Computed values

HSE predicts that B<sub>3</sub>C<sub>2</sub>N<sub>3</sub> (space group Cm) (spin-unpolarized) has a theoretical least direct gap of 2.70 eV and a density of 1.88 g/cm³.

r²SCAN predicts that CaHf<sub>4</sub>O<sub>9</sub> (20-1) (space group P-1) has a surface energy of 1.1 J/m2.

GGA-PBEsol predicts that LiInO2 (space group I41/amd) has a bulk modulus of 101 GPa.

r²SCAN gives CeMgZr<sub>3</sub>N<sub>6</sub> (space group R3m) a volume of 14 Å³/atom.

optB86b-vdW predicts that Sn2SeS (space group Pmc21) has a volume of 26 Å³/atom.

r2SCAN+rVV10 predicts that Na<sub>2</sub>SrO<sub>2</sub> (space group P-3m1) has a shear modulus of 45 GPa and a Young's modulus of 111 GPa.

r²SCAN gives BaSrAs<sub>2</sub> (10-10) (space group P-62m) a surface energy of 0.8 J/m2.

r2SCAN+rVV10 predicts that the neutral indium vacancy in MgIn<sub>10</sub>Se<sub>16</sub> (space group P-4m2) (In-rich growth conditions) has a defect formation energy of 3.5 eV.

r²SCAN gives TlSi<sub>24</sub>As<sub>8</sub> (space group P-3m1) an energy of formation of 0.0 eV/atom.

r²SCAN gives Ta<sub>3</sub>C (20-21) (space group P6<sub>3</sub>/mmc) a surface energy of 2.6 J/m2.

r²SCAN predicts that Ta<sub>2</sub>GeC (10-10) (space group P6<sub>3</sub>/mmc) has a surface energy of 2.0 J/m2.

r2SCAN+rVV10 gives PbBi (space group Cmcm) a volume of 33 Å³/atom.

r²SCAN gives Cr<sub>4</sub>ReB<sub>3</sub> (space group I4/mcm) a bulk modulus of 212 GPa.

the study of a defect in HSE06 (on r2SCAN's structures) gives a fluorine-on-oxygen substitution in Y<sub>2</sub>VO<sub>4</sub>(AsO<sub>4</sub>) (space group I-4m2) a dopant donor level below the conduction-band bottom, by HSE06 of 1.99 eV and a defect's deepest level by HSE06, from the nearer band edge of 1.99 eV.

r2SCAN+rVV10 gives Cs<sub>2</sub>(S<sub>7</sub>O<sub>22</sub>)(SO<sub>3</sub>) (space group P1) a flatness of the equilibrium shape of 1.35.

r²SCAN gives HfTi<sub>2</sub>O<sub>6</sub> (space group Cm) (spin-unpolarized) a theoretical least direct gap of 3.53 eV.

r2SCAN+rVV10 gives cinnabar-type HgSe (space group P3<sub>1</sub>21) an energy of formation of -0.3 eV/atom. Experiment gives HgSe (α, F-43m) a formation enthalpy of -58 kJ/mol, or -0.301 eV/atom (298 K, average of high-temperature measurements, third law vapour pressure).

HSE06+D3 gives LaAlAs<sub>2</sub> (space group I-42d) a density of 5.59 g/cm³ and an energy above competing phases of 186 meV/atom.

DD-RSH-CAM with spin-orbit coupling gives MgSiSb<sub>2</sub> (space group I-42d) a theoretical band gap of 1.3 eV.

r²SCAN gives CaHgSn2P2 (space group P-3m1) a shear modulus of 18 GPa and a Young's modulus of 44 GPa.

r²SCAN gives Sc<sub>2</sub>ZrRe<sub>5</sub> (space group R-3m) a bulk modulus of 226 GPa.

r²SCAN predicts that KNa3Be4Sb4 (space group P-3m1) has a density of 3.62 g/cm³, an energy above competing phases of 8 meV/atom and a cohesive energy of 2.77 eV/atom.

r²SCAN predicts that the (10-13) surface of MgAu2Ga (space group P63/mmc) has a work function of 4.3 eV.

GGA-PBEsol gives Ba<sub>5</sub>Ge<sub>3</sub> (102) (space group P4/ncc) a surface energy of 0.5 J/m2.

r²SCAN gives Hf6TeO14 (space group P-1) a bulk modulus of 157 GPa.

BEEF-vdW, on RPBE's structures gives β′-TiCu<sub>4</sub> (121) (slab: large) an adsorption energy of Cl by BEEF-vdW of -1.89 eV, an adsorption energy of OH by BEEF-vdW of -1.45 eV and an adsorption energy of Cl less that of OH by BEEF-vdW of -0.44 eV.

r²SCAN gives MoReB (space group Fmmm) a volume of 12 Å³/atom.

r2SCAN+U, at the ground state's structure gives Sr-åkermanite (Sr<sub>2</sub>MgSi<sub>2</sub>O<sub>7</sub>) (space group P-42<sub>1</sub>m) an estimated depth of Eu²⁺'s 5d level below the conduction band of 0.06 eV.

r²SCAN gives Ti<sub>6</sub>Ru<sub>6</sub>OsAl (111) (space group C2/m) a surface energy of 3.1 J/m2.

r2SCAN+rVV10 predicts that zinc-blende InBi (331) has a surface energy of 0.5 J/m2.

r2SCAN+rVV10 gives La<sub>32</sub>NTe<sub>23</sub> (100) (space group I-4) a work function of 3.2 eV.

GGA-PBEsol gives La<sub>3</sub>CTe (space group Pnma) a shear modulus of 24 GPa and a Young's modulus of 63 GPa.